DFT results

AlSc (Pm-3m), freestanding 1.32-nm-diameter nanowire oriented along the [100] direction, Al12Sc12 per period, 24 atoms in total by PBEsol on rescaled r2SCAN geometries → largest atomic magnetic moment 0.10 μB, lowest atomic magnetic moment (negative if opposed to the largest) -0.01 μB, net sum of the atomic magnetic moments (per 24-atom cell) 0.22 μB
NiSi2 (Fm-3m), K incorporated on the Si sublattice (KSi) by r²SCAN (remark: not checked against measurements) → solution energy (against bulk K and bulk Si) 4.43 eV
wurtzite AlN (P63mc), Y on Al's site next to Zn on Al's site, charge +1, spin 1, about C1 symmetry, nucleus: Al with 4 N at 1.87 to 1.91 Å, 4.61 Å from the atom with the most spin by r2SCAN on HSE06 geometries (remark: the isotropic part lacks core polarization) → isotropic ²⁷Al hyperfine coupling a -10.6 MHz, axial ²⁷Al hyperfine coupling b (A∥ = a + 2b) 0.40 MHz
a-In-Zn-O (cation ratio In:Zn = 5:1), In atom (neighbours O at 2.08, 2.09, 2.12, 2.17 and 2.19 Å; nearest metal Zn at 3.26 Å; 2.47 Å from the defect) at an O vacancy (charge +2; the missing O was bonded to 3 In; nearest metals In at 2.5 Å, In at 2.6 Å, In at 2.6 Å, In at 3.4 Å and In at 3.4 Å) by r²SCAN (remark: such values missed their lab check, which had only other elements; a learned potential made the glass; the sign means little, as η is near 1) → quadrupole coupling C_Q of ¹¹⁵In -91 MHz, field-gradient asymmetry η 0.98
bixbyite Y2O3, N incorporated on the O sublattice complexed with Al incorporated on the Y sublattice (NO–AlY), charge +2, C1 symmetry, local vibrational mode: the 4th highest of 5 by r²SCAN (remark: its lab check passed, but had no case like this) → isotope shift of the harmonic wavenumber (¹⁵N in place of ¹⁴N at the defect's N) -2.0 cm-1, isotope shift of the harmonic wavenumber (¹⁸O in place of ¹⁶O at an O 1.81 Å from the defect's Al) -21.8 cm-1
adsorbed S atom (S_ad) on free-standing monolayer 1T-PtSe2 by HSE06 (remark: depends on the cell's size; a hybrid suits the metal reservoir poorly; not checked against measurements) → formation energy when neutral (from α-S) 0.60 eV
m-ZrO2, Nb incorporated on the Zr sublattice complexed with F incorporated on the O sublattice (NbZr–FO), charge +1, spin 1/2, on the O site with 3 Zr at a mean 2.09 Å, about C1 symmetry, nucleus: Zr with 7 O at 2.05 to 2.26 Å, 3.4 Å from the atom with the most spin by r2SCAN on HSE06 geometries (remark: hardly checked against measurements for such a metal; the isotropic part lacks core polarization; in a test radical the isotropic part was over 25% off the all-electron value) → axial ⁹¹Zr hyperfine coupling b (A∥ = a + 2b) -0.54 MHz
the reaction Ru(chd)(CO)* → Ru(chd)* + CO* on Ru(10-11), chd: 1,3-cyclohexadiene by RPBE//rev-vdW-DF2 (remark: an adsorbate's ring lies on the surface, and has nearly left its metal; the barrier may be far too high, as the path may not begin at the reactant's lowest pose) → activation barrier from the adsorbed reactant 0.36 eV
mono-H-terminated Ge(111), one H per top-layer Ge, etch step (*Ge)2GeI2 + I(g) → (*Ge)GeI3 + *Ge• (I• breaking the Ge-Ge back bond; once the site has reacted with 1 HI), 1.25 nm² surface cell by RPBE//r2SCAN+rVV10 (remark: not checked against measurements; its electronic state is in doubt; without the halogen atom's spin-orbit coupling) → reaction energy (from the separated reactants to the product) -0.58 eV
IrO2 (P42/mnm), Rh diffusion by exchange with a vacancy, on the Ir sublattice, in a pair with one Ir vacancy by r²SCAN → Bader charge of Rh (at the transition state) 1.51 e, magnetic moment of Rh (at the transition state) 0 μB, relaxation volume (at the transition state) 1.2 Å³, shortest Rh-O distance (at the transition state) 1.95 Å
aminated monoclinic HfO2(001) with 3.8 bridging NH2 and 3.8 bridging OH per nm², recoil ejection of Hf from the surface, outward kick perpendicular to the surface on the Hf atom (5 Hf-O plus 1 Hf-N surface bonds, 2.15 Å below the top atom), 1.06 nm² supercell at 0 K, one trajectory after 12.29 eV recoil by r2SCAN molecular dynamics (remark: may be off, as the trajectory didn't conserve energy well) → gain in potential energy (at 206.8 fs) 9.19 eV, gain in potential energy (at 260.8 fs) 9.49 eV, gain in potential energy (at 325.3 fs) 9.40 eV, gain in potential energy (at 394.3 fs) 9.91 eV, gain in potential energy (at 454.3 fs) 9.79 eV, gain in potential energy (at 515.8 fs) 10.20 eV
β-Ga2O3, H at an interstitial site complexed with Be incorporated on the Ga sublattice (H_i–Be_Ga), q = +1, S = 1/2, 4-fold coordinated Ga site with a mean O–Ga distance of 1.84 Å, approximate C1 symmetry by PBEsol on HSE06 geometries → net spin on all the Be atoms 0.00 electrons, net spin on all the Ga atoms -0.02 electrons, net spin on all the H atoms 0.00 electrons, net spin on all the O atoms 1.02 electrons